Computed values

With MACE-MPA-0 (machine-learned potential), we obtain for trigonal Tl2LiCrH6 (space group P-3m1, #164) (remark: without LO-TO splitting) a highest optical phonon frequency at Γ of 1436 cm⁻¹. Calculations on tetragonal Li3MgGa4 (space group P-4m2, #115) with PET-OMAD-S (machine-learned potential) (remark: without LO-TO splitting) yield a highest optical phonon frequency at Γ of 348 cm⁻¹. With HSE, we obtain for YNi4SnAl2 (space group R-3m) (remark: without LO-TO splitting) a highest optical phonon frequency at Γ of 338 cm⁻¹. Calculations on trigonal AlB5N6 (space group P3m1, #156) (at p = 9 GPa) with GGA-PBEsol (remark: without LO-TO splitting) yield a highest optical phonon frequency at Γ of 1274 cm⁻¹. With PET-MAD-S 1.6 (machine-learned potential), we obtain for tetragonal Y4Rh3Pt (space group P4/mmm, #123) (remark: without LO-TO splitting) a highest optical phonon frequency at Γ of 206 cm⁻¹. With BEEF-vdW, we obtain for hexagonal UAu2 (space group P6/mmm, #191) (remark: not the ground state; doubtful; without LO-TO splitting) a highest optical phonon frequency at Γ of 125 cm⁻¹. With GGA-PBEsol, we obtain for tetragonal Ta2MoPt (space group P4/mmm, #123) (remark: without LO-TO splitting) a highest optical phonon frequency at Γ of 233 cm⁻¹. With PET-OMAD-S (machine-learned potential), we obtain for SrAu2S2 (space group P-3m1) (remark: without LO-TO splitting) a highest optical phonon frequency at Γ of 180 cm⁻¹. With PET-OMAD-S (machine-learned potential), we obtain for rhombohedral Sc2In2AlN5 (space group R3m, #160) (remark: without LO-TO splitting) a highest optical phonon frequency at Γ of 656 cm⁻¹. With SOGGA11, we obtain for trigonal V2Fe (space group P-3m1, #164) (remark: without LO-TO splitting) a highest optical phonon frequency at Γ of 285 cm⁻¹. With GGA-PBEsol, we obtain for rhombohedral ScCuO3 (space group R-3c, #167) (remark: without LO-TO splitting) a highest optical phonon frequency at Γ of 632 cm⁻¹. Calculations on Be2GeSiBi4 (space group I-4) with PET-OMat-S (machine-learned potential) (remark: without LO-TO splitting) yield a highest optical phonon frequency at Γ of 448 cm⁻¹. With SevenNet-l3i5 (machine-learned potential), we obtain for orthorhombic BaPd2Cd (space group Pmmn, #59) (remark: without LO-TO splitting) a highest optical phonon frequency at Γ of 194 cm⁻¹. With SevenNet-0 (machine-learned potential), we obtain for TaNb4VC3 (space group Cm) (remark: without LO-TO splitting) a highest optical phonon frequency at Γ of 619 cm⁻¹. With SevenNet-l3i5 (machine-learned potential), we obtain for hexagonal NaMg5 (space group P6/mmm, #191) (remark: without LO-TO splitting) a highest optical phonon frequency at Γ of 236 cm⁻¹. Calculations on rhombohedral Mg2RhAl3 (space group R-3m, #166) with PET-MAD-S 1.6 (machine-learned potential) (remark: without LO-TO splitting) yield a highest optical phonon frequency at Γ of 455 cm⁻¹.